First-principles data

| compound | space group | case | theory | remark | result |
|---|---|---|---|---|---|
| hydrogenated amorphous silicon carbide (SiC:H) with 42% H (modelled as Si40C44H60) | - | reaction Si-C + HBr → Si-Br + H-C of one molecule with one Si-C bond, at one 1.89 Å bond picked for a low product, with the attacked Si bonded to 4 C, and the leaving C to 1 H and 3 Si at angles of 84°, 113° and 116° to the bond, at the transition state | r2SCAN+rVV10 | the glass is a bond-switching model | Bader charge on the attacked Si atom 2.75 e; net atomic charge of the leaving C from Bader analysis -1.81 e; Bader effective charge of the Br atom originating from the molecule -0.55 e; Bader charge on the transferred H atom 0.21 e |
| sinoite (Si$_2$N$_2$O) | - | Ni-on-Si substitution (NiSi), charge -2, spin 1, about C1 symmetry, nucleus: Ni with 1 O at 1.88 Å and 3 N at 1.93 to 1.96 Å, part of the defect and with the most spin | PBEsol on HSE06 geometries | - | local spin population from Voronoi analysis 1.524 electrons |
| V_Ga near the interface of pseudomorphic In$_{0.5}$Ga$_{0.5}$As on InP(001) | - | 8.1 Å into the In0.5Ga0.5As from interface 1, at a site bonded to 4 As, Fermi level at the VBM of In0.5Ga0.5As, against α-Ga | r2SCAN | one site in one model; the defect moves or rebonds away from this site; not checked against measurements | ΔH$_f$ (q = +3) 3.64 eV; ΔH$_f$ (q = 0) 3.45 eV |
| gaseous LiMe | - | name: methyllithium | G0W0@ωB97X-D3(BJ)//ωB97X-D3(BJ) | - | electron binding energy of occupied level 1, numbered downward from the highest with degenerate levels taken together 7.5 eV |
| oxygen at the Σ5 (001) twist grain boundary in face-centered cubic rhodium | - | Γ = 1/0.72 atoms/nm² | r2SCAN | only its sign was checked against measurements | Rice-Wang change in work of separation per solute atom, solute at its most stable site on either fracture surface (negative if embrittling) -1.90 eV; ΔW$_{sep}$ per unit area with the solute on its preferred fracture surface, at the most stable site -0.42 J/m^2 |
| nitrogen-containing SiO$_2$ on the (001) surface of silicon | - | Si atom (bonded to 2 O at 1.62 to 1.66 Å and 2 Si at 2.34 Å; bonded to the added O; 1.3 Å into the Si from the interface) at a regular Si-Si bond with added O (charge 0; 1.1 Å into the Si from the interface) in a stack | HSE06 ΔSCF | atoms' shifts narrowly missed their lab check; one small model of the interface; the frozen core made Si's shifts 12% too large in test molecules | Si 2p binding energy minus its mean over interior atoms of the silicon without the defect 1.75 eV |
| monoclinic ZrO$_2$ | P2$_1$/c | Co-on-Zr substitution (CoZr), charge +2, spin 5/2, about C1 symmetry, nucleus: Co with 6 O at 1.73 to 2.18 Å, part of the defect and with the most spin | DD-PBE0 on HSE06 geometries | transition-metal guests' couplings missed their lab check; a lower, rearranged state exists; the ground state is unsure; the orbital term is left out, and may be large | A$_{iso}$(⁵⁹Co) -52.4 MHz; b(⁵⁹Co) (defined by A$_∥$ = a + 2b) -24.8 MHz |
| (110) surface of molybdenum with a 2×1 superstructure of oxygen in threefold hollows at half-monolayer coverage | - | C atom (in C9H24HfN3; bonded to 2 H, N and C; one of 3 alike) of reacted Hf(NEtMe)4 (split into C9H24HfN3 (on Mo and O) and C3H8N (on Mo)), at a coverage of 0.55/nm² | RPBE ΔSCF on r2SCAN+rVV10 geometries | not checked against measurements; other products may be lower; the hole is probably overscreened in this small cell; a charge-transfer final state, so the main line may lie higher | core-level C 1s binding-energy shift (relative to C bonded to 2 H, N and C in gaseous Hf(NEtMe)4, after adding the adsorbate-free surface's work function) 0.15 eV |
| W(CO)$_6$ adsorbed on bare θ-TaN(0001), ending in Ta | - | molecular adsorption, coverage 1.12 nm⁻² | r2SCAN+rVV10 | this method missed its lab check; the surface is metastable, as it has a lower form | electronic adsorption energy ΔE$_{ads}$, exothermic negative -8.61 eV |
| H loss from SiH$_4$* to give SiH$_3$* and H* on the Si-terminated (111) facet of CoSi$_2$ already carrying 9.9 Cl adatoms per nm² | - | surface cell area 1.12 nm² | harmonic transition-state theory on optB88-vdW//rev-vdW-DF2 | the same calculation in rev-vdW-DF2 missed its lab check on clean surfaces' barriers; the surface itself rearranges; the layer has a lower arrangement that the search missed; the layer rearranges into a higher form than its reference, and a lower one may exist; may include a further rebuilding of the surface | log10 of the forward rate constant in s⁻¹ at 200 °C -1.9; log10 of the forward rate constant in s⁻¹ at 300 °C 0.2; log10 of the forward rate constant in s⁻¹ at 400 °C 1.7 |
| amorphous In-Ga oxide (In:Ga = 3:1) | - | O atom (bonded to 3 In; 2.91 Å from the defect) at an O vacancy holding one H (charge -1; as H on metal; the missing O was bonded to 3 In and 1 Ga; nearest metals Ga at 1.7 Å, In at 1.9 Å, In at 2.4 Å, In at 2.5 Å and In at 3.6 Å) | LAK on r2SCAN geometries | such values missed their lab check; a learned potential made the glass; it may ionize in a larger cell; metals trap two of the electrons, and in HSE06 such forms are almost never as stable as charge +1 | ¹⁷O quadrupole coupling C_Q (eQV_zz/h) 3.59 MHz |
| amorphous InGaZnO4 with 6.9 OH per nm² | - | reaction O-H* + SnCl4 → O-SnCl3* + HCl (first ligand exchange), 1.16 nm² cell | HSE06-D3(BJ)//r2SCAN+rVV10 | one patch of a glass that a learned potential made; other bonds change too | computed electronic gap of the thin slab model with its surface states following the reaction and release of any volatile product 2.86 eV; energy of the slab's highest occupied state with respect to vacuum after reaction and desorption of any gaseous byproduct -7.73 eV; slab ε$_{LUMO}$ referenced to the vacuum level (after the step, any evolved gas removed) -4.87 eV |
| rutile TiO2 | P42/mnm | Co on Ti's site, charge -2, spin 3/2, about D2h symmetry | PBEsol on HSE06 geometries | - | sum of Co atomic spin populations 2.50 electrons; sum of O atomic spin populations 0.37 electrons; sum of Ti atomic spin populations 0.14 electrons |
| hexagonal La$_2$O$_3$ | - | Cr-on-La substitution (CrLa), charge +1, spin 1, about C3v symmetry, nucleus: O with 1 Cr at 1.77 Å and 3 La at 2.62 to 2.69 Å, 1.77 Å from the atom with the most spin, mean of 3 alike | PBEsol on HSE06 geometries | - | a$_{iso}$(¹⁷O) 1.76 MHz; electron–nuclear dipolar coupling constant T for ¹⁷O (A∥ = A$_{iso}$ + 2T) -5.77 MHz; oxygen-17 quadrupole coupling constant (QCC) -2.08 MHz; local spin population from Voronoi analysis 0.035 electrons |
| As vacancy in the interfacial region of pseudomorphic Al$_{0.25}$Ga$_{0.75}$As on GaAs(001) | - | distance into Al$_{0.25}$Ga$_{0.75}$As from interface 1: 2.1 Å, first coordination shell of 1 Al and 3 Ga | r2SCAN | one site in one model; shallow levels aren't counted | stable charge state q at E$_F$ = E$_V$ (GaAs) 1 e; q (E$_F$ at GaAs CBM) -3 e |
| amorphous In-Zn mixed oxide with a molar In-to-Zn ratio of 2:1 | - | O atom (of a hydroxyl; neighbours In at 2.23 Å (which has 5 O), In at 2.25 Å (5 O), In at 2.29 Å (6 O); H at 0.993 Å; 0.99 Å from the defect) at interstitial H (charge +1; as a hydroxyl; nearest metals Zn at 2.3 Å, In at 2.6 Å, In at 2.7 Å, In at 2.8 Å and In at 3.0 Å) | LAK on r2SCAN geometries | such values missed their lab check; a learned potential made the glass | ¹⁷O quadrupole coupling C_Q (eQV_zz/h) -5.22 MHz; EFG tensor asymmetry 0.23 |
| gallium on the silicon site near the interface of SiO$_2$ on polar-face Al$_{0.25}$Ga$_{0.75}$N | - | 5.8 Å into the amorphous SiO2 from interface 2, the N face, (000-1), of Al0.25Ga0.75N against SiO2, at a site bonded to 4 O, Fermi level at the VBM of Al0.25Ga0.75N, against α-Ga and Si | HISS | one site in one model; a hybrid's energy for a metal is a doubtful reference; not checked against measurements | ΔH$_f$ (q = 0) 5.79 eV; ΔH$_f$ (q = -1) 6.91 eV |
| α-cristobalite SiO$_2$(101) with a surface fluorine density of 4.9 nm⁻² | - | etch step (*O)2SiF2 + CF3(g) → (*O)SiF2• + *OCF3 (CF3• breaking the Si-O back bond, from the O side; once the site has reacted with 1 HF), 1.63 nm² surface cell | r2SCAN+rVV10 | other bonds change too; charges from the smooth valence density | net charge of the gas-derived atoms at the transition state from Bader analysis -0.16 e |
| reaction AlCl3* → AlCl2* + Cl* on Al-terminated RuAl(100) precovered with 1.9 tmm per nm² | - | 1.07 nm² cell, tmm: trimethylenemethane | harmonic transition-state theory on r2SCAN+rVV10//rev-vdW-DF2 | the same calculation in rev-vdW-DF2 missed its lab check on clean surfaces' barriers; the saddle has no imaginary mode on a rigid slab; the saddle is mainly another motion than the bond's breaking; may be too fast, as any rise to the separated fragments isn't counted | log10 of the forward rate constant in s⁻¹ at 200 °C -1.3; log10 of the forward rate constant in s⁻¹ at 300 °C 1.1; log10 of the forward rate constant in s⁻¹ at 400 °C 2.9; log₁₀ of the reaction probability per gas-surface collision at 300 °C, without blocking by the layer 0.0 |
| interstitial Mo in amorphous Ta$_3$N$_5$ | - | charge: +6, configurational average over supercells | PBEsol on r2SCAN geometries | not checked against measurements; a learned potential made the glass; a lower path may be missing | energy barrier to migrate 10 Å from the most stable site 4.93 eV |
| 4H-SiC | - | As-on-Si substitution neighboring a F-on-C substitution (AsSi–FC), 4H polytype, charge +2, on the C site with 4 Si at 1.89 Å and the Si site with 4 C at 1.89 to 1.90 Å, atom: F with 2 Si at 1.83 to 1.84 Å, part of the defect | PBEsol ΔSCF on r2SCAN geometries | such values missed their lab check, which had only other elements | F 1s core-level binding energy shift relative to substitutional F on the C site in charge state +1 0.33 eV |
| In-Ga-Zn oxide (amorphous, 1:1:2 metal atomic ratio) | - | Zn atom (bonded to 4 O; 3.14 Å from the defect) at an O vacancy (charge +2; the missing O was bonded to 1 Ga and 2 Zn; nearest metals Zn at 2.4 Å, Zn at 2.5 Å, Ga at 3.0 Å, Zn at 3.1 Å and Ga at 3.3 Å) | r2SCAN | not checked against measurements; a learned potential made the glass; without the cell's charged background, about 0.2 eV higher per unit of positive charge; with the core hole its sign may differ | Zn 1s XPS binding energy shift (initial-state approximation) referenced to the mean of all Zn sites in the defect-free film -0.15 eV; Zn 1s BE shift (initial state only, same atom, defective minus pristine) -0.10 eV |
| amorphous Ga-Zn oxide (Ga:Zn = 1:1) | - | O atom (neighbours Ga at 1.83 Å (which has 4 O), Zn at 1.92 Å (4 O), Zn at 2.00 Å (3 O); 3.23 Å from the defect) at an O vacancy (charge 0; the missing O was bonded to 4 Zn; nearest metals Zn at 1.8 Å, Zn at 1.8 Å, Zn at 1.9 Å, Zn at 3.0 Å and Ga at 3.3 Å) | r2SCAN ΔSCF | not checked against measurements; a learned potential made the glass | O 1s binding energy relative to the average for oxygen in the defect-free film -0.69 eV |
| Ru(0001) with no preadsorbed species | - | band of the skeletal bend at C bonded to two C and three Ru (mixed with the Ru-C stretch of CH bonded to two C and Ru; bend of CH bonded to two C and Ru; one mode per cell) at the reacting site after the step C5H5* → C5H4* + H* (earlier: Cp is adsorbed alone), cell area 1.0 nm² | r2SCAN+rVV10 | not checked against measurements; the product may have lower forms | IR intensity per cell from the dynamic dipole normal to the surface 2.3 km/mol |